First-principles data

B2GP-PLYP-D3(BJ)//ωB97X-D3(BJ) run on gaseous Ru(MeCp)(NH2)⁻, doublet, anion of: amido(methylcyclopentadienyl)ruthenium finished: electronic energy difference E(quartet) − E(doublet) = 0.85 eV
B2GP-PLYP-D3(BJ)//ωB97X-D3(BJ) run on gaseous Mo(MeCp)(CO)2, name: dicarbonyl(methylcyclopentadienyl)molybdenum finished: electronic energy difference E(quartet) − E(doublet) = 0.36 eV
PBE0-D3(BJ)//ωB97X-D3(BJ) run on gaseous PdO2⁻, doublet, anion of: palladium dioxide (remark: a ground state's spin is unsure) finished: electronic energy difference E(quartet) − E(doublet) = -0.05 eV
r2SCAN-D4//ωB97X-D3(BJ) run on gaseous PtOBr2⁺, doublet, cation of: dibromooxoplatinum finished: electronic energy difference E(quartet) − E(doublet) = 0.53 eV
PBE0-D3(BJ)//ωB97X-D3(BJ) run on gaseous Ru(MeCp)H⁻, doublet, anion of: hydrido(methylcyclopentadienyl)ruthenium (remark: a ground state's spin is unsure) finished: electronic energy difference E(quartet) − E(doublet) = 0.12 eV
B2GP-PLYP-D3(BJ)//ωB97X-D3(BJ) run on gaseous Ti(NEt2)2⁻, doublet, anion of: bis(diethylamido)titanium (remark: spin-contaminated) finished: electronic energy difference E(quartet) − E(doublet) = 0.17 eV
B2GP-PLYP-D3(BJ)//ωB97X-D3(BJ) run on gaseous MoOCl(OEt)⁻, doublet, anion of: chloro(ethoxo)oxomolybdenum finished: electronic energy difference E(quartet) − E(doublet) = 0.37 eV
B2GP-PLYP-D3(BJ)//ωB97X-D3(BJ) run on gaseous Mo(CO)2(N2)⁻, doublet, anion of: dicarbonyl(dinitrogen)molybdenum finished: electronic energy difference E(quartet) − E(doublet) = 0.78 eV